With PET-OMat-S (machine-learned potential), we obtain for InGa2Al2P5 in I-4m2 a C44 of 56.01 GPa, a VRH Poisson's ratio of 0.255, a Vickers hardness HV from an empirical formula of 6.591 GPa, a polycrystalline longitudinal sound velocity of 6.152 km/s, a transverse sound velocity vt of the polycrystalline aggregate of 3.526 km/s and a Debye temperature (elastic) of 416.8 K. With DFT (r2SCAN), we obtain for TiMnIrSn in #216 a C44 of 120.5 GPa, a VRH Poisson's ratio of 0.280, a polycrystalline longitudinal sound velocity of 5.635 km/s, a transverse sound velocity vt of the polycrystalline aggregate of 3.113 km/s and a Debye temperature (elastic) of 419.6 K. With DFT-LDA, we obtain for Sb4SeS2 in #166 a C44 of 41.68 GPa and a VRH Poisson's ratio of 0.268. With PET-OMat-S (machine-learned potential), we obtain for VCoGe in #129 a C44 of 38.92 GPa, a VRH Poisson's ratio of 0.325, a polycrystalline longitudinal sound velocity of 5.484 km/s, a transverse sound velocity vt of the polycrystalline aggregate of 2.792 km/s and a Debye temperature (elastic) of 380.3 K. Calculations on Na2TiF6 in #162 with PET-MAD-S 1.6+D3(BJ) (machine-learned potential) yield a C44 of 42.45 GPa, a VRH Poisson's ratio of 0.282, a polycrystalline longitudinal sound velocity of 5.411 km/s, a transverse sound velocity vt of the polycrystalline aggregate of 2.981 km/s and a Debye temperature (elastic) of 426.4 K. With PET-OMAD-S (machine-learned potential), we obtain for HfNb2Si2C5 in #160 a C44 of 37.54 GPa, a VRH Poisson's ratio of 0.343, a polycrystalline longitudinal sound velocity of 6.619 km/s, a transverse sound velocity vt of the polycrystalline aggregate of 3.240 km/s and a Debye temperature (elastic) of 462.1 K. Calculations on Ta6Zr6PdPt3 in R3 with MACE-MPA-0 (machine-learned potential) yield a C44 of 68.87 GPa, a VRH Poisson's ratio of 0.355, a polycrystalline longitudinal sound velocity of 4.396 km/s, a transverse sound velocity vt of the polycrystalline aggregate of 2.086 km/s and a Debye temperature (elastic) of 263.6 K. With PET-MAD-S 1.6 (machine-learned potential), we obtain for B7N4P3 in #119 a C44 of 262.5 GPa, a VRH Poisson's ratio of 0.162, a Vickers hardness HV from an empirical formula of 32.62 GPa, a polycrystalline longitudinal sound velocity of 12.78 km/s, a transverse sound velocity vt of the polycrystalline aggregate of 8.112 km/s and a Debye temperature (elastic) of 1322 K. With MACE-MPA-0 (machine-learned potential), we obtain for Co2Pt3Ni2 in #160 a C44 of 65.61 GPa, a VRH Poisson's ratio of 0.332, a polycrystalline longitudinal sound velocity of 4.756 km/s, a transverse sound velocity vt of the polycrystalline aggregate of 2.388 km/s and a Debye temperature (elastic) of 335.5 K. Calculations on rhombohedral BiAlO3 with MACE-MPA-0 (machine-learned potential) yield a C44 of 43.90 GPa, a VRH Poisson's ratio of 0.291, a polycrystalline longitudinal sound velocity of 4.899 km/s, a transverse sound velocity vt of the polycrystalline aggregate of 2.657 km/s and a Debye temperature (elastic) of 389.8 K. With PET-OMAD-S (machine-learned potential), we obtain for Ca4SbS2Cl in I4/mmm a C44 of 20.76 GPa, a VRH Poisson's ratio of 0.213, a polycrystalline longitudinal sound velocity of 4.968 km/s, a transverse sound velocity vt of the polycrystalline aggregate of 2.998 km/s and a Debye temperature (elastic) of 337.0 K. Calculations on Mo5W4Al in #123 with SevenNet-l3i5 (machine-learned potential) yield a C44 of 64.92 GPa, a VRH Poisson's ratio of 0.381, a polycrystalline longitudinal sound velocity of 5.041 km/s, a transverse sound velocity vt of the polycrystalline aggregate of 2.212 km/s and a Debye temperature (elastic) of 295.5 K.